Computed values

At the RPBE on r²SCAN geometries level, Sc migration by the vacancy mechanism in Ni2Al3 (space group P-3m1) (on Al's site, paired with a vacancy of Al, rich limits set by the pure elements or spontaneous vacancies, ignoring other compounds) (remark: the same calculation in r2SCAN missed its lab check; an upper bound; diffusion in real samples may be far faster) shows an activation energy for diffusion including vacancy formation in the nickel-rich limit of 2.35 eV and an activation energy for diffusion including vacancy formation in the aluminum-rich limit of 3.34 eV.